crystal  symmetry  system  theory  E_form [eV]
Ta2NbWCo8  P3m1, no. 156  neutral W on the Ta site (next to 12 Co, 3 Ta and 1 W), 36-atom cell, chemical potentials of the pure elements  PET-OMat-S (machine-learned potential)  0.7